Simulation summary

Formula	Space group	System	Method	γ_surf [J/m²]
CuLaMgZn(110) slab	F-43m, No. 216	9.7 Å thick	PBEsol	1.03